Simulation summary

1. MgCd3SeS3 (R3m): WC (remark: doubtful: it includes the strain energy of another functional's geometry) excess enthalpy over a mechanical mixture of P-43m MgCd<sub>3</sub>S<sub>4</sub> and P-43m MgCd<sub>3</sub>Se<sub>4</sub> 4.600 meV atom⁻¹